First-principles data

Compound & Symmetry & System & Functional & Remark & Result & measured \\
\hline
amorphous Si3N4 with 4.3×10¹⁴ cm⁻² NH2 and 4.3×10¹⁴ cm⁻² NH & - & reaction N-H* + Hf(NEtMe)4 → N-Hf(NEtMe)3* + HNEtMe (Hf(NEtMe)4 = tetrakis(ethylmethylamido)hafnium), 2.33 nm² supercell, gas pressure 10 Pa & transition-state theory on ωB97M-V//r2SCAN+rVV10 & r2SCAN+rVV10 missed its lab check on sticking probabilities; its edge-sharing tetrahedra may be unusually reactive; one patch of a glass that a learned potential made; the slab has a lower form & log10(r_net / s⁻¹) per site at 150 °C, competing reactions neglected 4.0; log10(r_net / s⁻¹) per site at 250 °C, competing reactions neglected 2.7; log10(r_net / s⁻¹) per site at 350 °C, competing reactions neglected 1.5; log10(r_net / s⁻¹) per site at 450 °C, competing reactions neglected 0.6 & - \\
single O-for-Mo substitution 4.6 Å deep in the Si-terminated (10-11) slab of hexagonal MoSi2 & - & O displaced from the lattice site after relaxation & RPBE on rescaled rev-vdW-DF2 geometries & the same calculation in rev-vdW-DF2 missed its lab check on pure metals & E_sub (O from H2O(g) − H2(g), Mo to Mo(s)) 3.58 eV & - \\
InGaZnO4 & #10 & Rh substituting for Ga, Ga and Zn ordered in rows, charge +1, spin 1/2, about Cs symmetry, nucleus: Ga with 4 O at 1.88 to 1.91 Å, 3.15 Å from the atom with the most spin & DD-PBE0 on HSE06 geometries & - & Voronoi atomic spin population ρ -0.001 electrons & - \\
amorphous In-Ga-Zn oxide (In:Ga:Zn = 2:1:2) & - & In atom (bonded to 5 O at 2.09 to 2.20 Å), defect-free, quenched sample 3 & LAK on r2SCAN geometries & such values missed their lab check, which had only other elements; a learned potential made the glass & quadrupole coupling constant C_Q of ¹¹⁵In 121 MHz & - \\
amorphous SiO2 with 4.1 OH per nm² & - & bis(cyclopentadienyl)dimethylhafnium adsorbed on a full inhibitor layer of trimethoxy(propyl)silane (bound by Si(nPr)(OMe)3 + H* → SiC5H13O2* + CH4O; 2.8 per nm²), less one molecule per cell,, 1.45 nm² cell & transition-state theory on HSE06-D3(BJ)//r2SCAN+rVV10 & not checked against measurements; one patch of a glass that a learned potential made; the slab has a lower form; with estimated vibrations & molecular desorption activation energy from the local Arrhenius slope at 250 °C 0.72 eV; lg(k_des/s⁻¹), molecular desorption, T = 150 °C 9.1; lg(k_des/s⁻¹), molecular desorption, T = 250 °C 10.8; lg(k_des/s⁻¹), molecular desorption, T = 350 °C 11.9 & - \\
TaAl3 & #139 & D022 structure, in tension along [110], other stresses relaxed & DFT-PBEsol & the same calculation in r2SCAN missed its lab check & ideal tensile strength σ_ideal at the first Cauchy stress maximum 23.8 GPa & - \\
pristine Cu(111) & - & ordered monolayer of the carboxylic acid C13H10O2 (R-COOH → RCOO* + ½ H2, R = biphenyl-4-yl) & r2SCAN+rVV10 on rev-vdW-DF2 geometries & this kind of calculation missed its lab check & surface density that minimises the energy per adsorbed molecule (3.64, 4.55 and 5.21 compared) 4.55 molecules/nm² & - \\
W5Si3 & I4/mcm & stoichiometric crystal & r2SCAN + transition-state theory with r2SCAN vibrations & this method missed its lab check on diffusion in compounds; leaves out a mechanism that could be faster; a lower path may exist & activation energy for net-transport (non-tracer) diffusion of W in the basal plane at 300 °C 5.02 eV; base-10 logarithm of the in-plane (basal) diffusion coefficient of W for net transport rather than tracer motion, in cm²/s, at 100 °C -67.9; base-10 logarithm of the in-plane (basal) diffusion coefficient of W for net transport rather than tracer motion, in cm²/s, at 300 °C -44.3; base-10 logarithm of the in-plane (basal) diffusion coefficient of W for net transport rather than tracer motion, in cm²/s, at 400 °C -37.7; pre-exponential factor of the net-transport (non-tracer) diffusion coefficient of W in the basal plane 0.8 cm²/s; activation volume for net-transport (non-tracer) diffusion of W in the basal plane 1.20 atomic volumes & - \\
isolated neutral Ne–Ga atom pair & - & most stable electronic state found, plus sign indicates excess positive charge on the Ga side & scalar-relativistic r2SCAN & - & electric dipole moment at an internuclear distance of 2.8 Å -0.31 D & - \\
amorphous In-Ga-Zn oxide (In:Ga:Zn = 1:4:1) & - & Ga atom (neighbours O at 1.86, 1.95, 2.00, 2.05, 2.08 and 2.10 Å; nearest metal Zn at 2.82 Å; 4.76 Å from the defect) at an O vacancy (charge +1; the missing O was bonded to 1 In and 2 Ga; nearest metals Ga at 1.8 Å, Ga at 2.0 Å, In at 3.1 Å, Ga at 3.2 Å and Zn at 3.3 Å) & DFT-r2SCAN & not checked against measurements; a learned potential made the glass; this method's Ga and In couplings were 30 to 70% too small in two measured radicals; the isotropic part lacks core polarization; this form is never the stable one in HSE06 & ⁶⁹Ga Fermi-contact hyperfine constant 86.9 MHz; smallest-magnitude principal component of the ⁶⁹Ga HFC tensor 84.6 MHz; ⁶⁹Ga HFC tensor principal value of intermediate magnitude 84.7 MHz; ⁶⁹Ga hyperfine tensor eigenvalue of greatest magnitude 91.5 MHz & - \\
a-HfO2 (6.7 OH/nm²) & - & O atom (bonded to C, and to 2 Hf of the surface) of intact adsorbed butanal, adsorbed at a surface density of 0.84 × 10¹⁴ per cm² & HSE06 ΔSCF on r2SCAN+rVV10 geometries & not checked against measurements; one small patch, and a learned potential made the glass; a bond of the surface opens & core-level O 1s binding-energy shift (relative to O bonded to C in gaseous butanal) -2.31 eV & - \\
(110) TiSi2 surface & #70 & outer planes as cut: Ti2/Si2/Si2/Ti2 at depths of 0.0/0.7/1.4/2.1 Å, axes: 4.8 × 8.3 × 8.5 Å & rev-vdW-DF2 & not checked against measurements & work function 3.61 eV & TiSi2 (Fddd): work function 3.95 eV \\